We ran N12 on Hf3Co2Au3(10-10) surface [P-62m, #189] (6.0 Å film) (remark: doubtful: it includes the strain energy of another functional's geometry) and found that its surface energy γ is 2.4 J m-2.

When a nickel atom occupying a platinum lattice site in L12-ordered Fe3Pt (1 in 8) is calculated with BEEF-vdW (remark: doubtful: it includes the strain energy of another functional's geometry), the substitution energy is 0.5 eV.

When Sb substituting for Bi in Ba3ScBi2O9 [P-3m1] (1 in 4) is calculated with DFT-PBEsol, the density of states within about 0.4 eV of the Fermi energy is 0.118 states/eV per atom.

When a neutral strontium antisite on the barium site in BaSrTe2 [P4/mmm, #123] (32-atom cell, from the pure elements) is calculated with DFT-PBEsol, the energy of formation is 0.1 eV.

We ran DFT-r2SCAN on Co4PtNi [Pmm2, #25] and found that its cell volume per atom is 12 A^3/atom.

When LaPdCuSn2(100) surface [P21/m, #11] (9.1 Å film) is calculated with DFT-HSE06, the theoretical band-gap energy is 0.0 eV.

We ran DFT-r2SCAN on Zr substituting for Al in WAl12 [Im-3] (1 in 24) and found that its substitution energy is 0.0 eV.

When FeNiTi2O6 [R3, #146] is calculated with r2SCAN+rVV10, the theoretical band-gap energy is 0.2 eV.

When the (11-20) surface of CaCu2S2 [P-3m1] (11.5 Å film) is calculated with r2SCAN+D4, the electron affinity is 2.4 eV.

We ran DFT-r2SCAN on Ti4Ru5Ga(110) surface [P4/mmm, #123] (8.6 Å film) and found that its mean nearest-neighbour (NN) spacing is 2.556 Å, its vertical distance between the film's topmost and bottommost nuclei is 6.835 Å and its minimum interatomic distance is 2.511 Å.

We ran HSE06+D3(BJ) on a two-dimensional crystal of Ta3CSe3 [R-3, #148] (1 layer) (remark: doubtful) and found that its theoretical smallest direct gap is 0.435 eV.

When Na2TlAs(010) surface [P21/m, #11] (11.3 Å film) is calculated with HISS+SOC, the theoretical band-gap energy is 0.9 eV.

When Sc3Pt2In(110) surface [P4/mmm, #123] (9.3 Å film) is calculated with DFT-HSE06 (remark: doubtful: it includes the strain energy of another functional's geometry), the surface energy γ is 1.1 J m-2.

When a phosphorus atom occupying a sulfur lattice site (next to 3 Cd and 1 Zn) in MgCdZn2S4 [P3m1, #156] (25% P) is calculated with LDA+U, the theoretical widest band gap in the vicinity of the Fermi level is 0.504 eV and the theoretical energy of the lowest unoccupied state relative to the highest occupied state is 0.000 eV.

We ran DFT-PBEsol on a (001) film of FeRh2Al8 (about 11 Å thick (on the ordered crystal's own axes)) (remark: not the ground state) and found that its lattice constant a is 4.038 Å, its cell length b is 7.352 Å, its mean nearest-neighbour (NN) spacing is 2.477 Å and its thickness between the outermost atoms is 9.321 Å.

When the (110) surface of NiAu3 [P4/mmm] (8.2 Å film) is calculated with HSE03, the E_vac − E_F is 5.1 eV.

We ran r2SCAN+rVV10 on a neutral missing barium atom (next to 4 Se and 2 Te) in Ba2SeTe [P4/mmm, #123] (32-atom cell, from the pure elements) and found that its energy of formation is 7.3 eV.

We ran DFT-r2SCAN on GaGe2Bi(110) surface [I-42d, #122] (8.5 Å film) and found that its density of states within about 0.2 eV of the Fermi energy is 0.159 states/eV per atom.

We ran DFT-PBEsol on the (11-20) surface of TaNb2VN4 [P3m1] (7.2 Å film) and found that its density of states within about 0.2 eV of the Fermi energy is 0.442 states/eV per atom, its DOS spin polarization near E_F is -7.64 % and its largest local spin magnetic moment μ_spin is 0.747 Bohr magnetons.

In the lab, undoped Cu2ZnSiTe4 (stannite, I-42m) shows a band gap of 1.47 eV (300 K, direct). We ran DFT-HSE06 on an antimony atom occupying a copper lattice site in stannite Cu2ZnSiTe4 (1 in 8) and found that its theoretical widest band gap in the vicinity of the Fermi level is 0.441 eV and its theoretical energy of the lowest unoccupied state relative to the highest occupied state is 0.000 eV.

We ran r2SCAN+rVV10 on the (100) surface of CoAu8 [I4/mmm] (17.4 Å film) (remark: not the ground state; doubtful) and found that its density of states within about 0.2 eV of the Fermi energy is 0.354 states/eV per atom and its DOS spin polarization near E_F is -28.27 %.

When a zinc atom occupying a gallium lattice site in TaRuRhGa [I-4m2, #119] (1 in 8) is calculated with r2SCAN+SOC, the substitution energy is 0.3 eV.

We ran DFT-PBEsol on Sr2TeH2 [I4/mmm, #139] and found that its cell volume per atom is 22 A^3/atom.

When BaIn3Bi2(110) surface [C2/m, #12] (10.6 Å film) is calculated with DFT-PBEsol, the surface energy γ is 0.4 J m-2.

When a neutral platinum antisite on the zirconium site (site 1 of 2) in Zr2SnPtSe8 [P3m1, #156] (36-atom cell, from the pure elements) is calculated with MS-PBEl (remark: doubtful: it includes the strain energy of another functional's geometry), the energy of formation is 3.7 eV.

When La3PdGe3 [Imm2, #44] is calculated with r2SCAN+D3(BJ)-ATM, the density of states within about 0.2 eV of the Fermi energy is 0.732 states/eV per atom.

When a neutral boron interstitial in Pt3Cu4 [R3, #146] (28-atom cell) is calculated with DFT-HSE06, the density of states within about 0.4 eV of the Fermi energy is 0.309 states/eV per atom.

When a gallium atom occupying an aluminum lattice site (site 1 of 3) in Y2IrPt3Al4 [P-4m2, #115] (1 in 16) is calculated with PET-OMAD-S (machine-learned potential), the substitution energy is 0.4 eV.

We ran PBEsol+DMFT on Zr2Pd9Ga [P4/mmm, #123] and found that its largest lasting magnetic moment of any d shell in the paramagnetic regime is 0.000 Bohr magnetons and its max. d-shell μ_inst is 0.660 Bohr magnetons.

When BaAg2Sb2(110) surface [P4/nmm, #129] (7.2 Å film) is calculated with r2SCAN+SOC, the E_vac − E_F is 4.1 eV.

We ran DFT-PBEsol on TaVFe2P2 [Pmn21, #31] and found that its theoretical band-gap energy is 0.0 eV.

We ran DFT-HSE06 on the (100) surface of KScRu2O6 [Imm2] (8.4 Å film) (remark: doubtful: it includes the strain energy of another functional's geometry) and found that its surface energy γ is 1.0 J m-2.